ZnSeS$_2$ (Ama2, no. 40) by r2SCAN, of the electrons alone -> refractive index (RI) 2.612, birefringence 0.473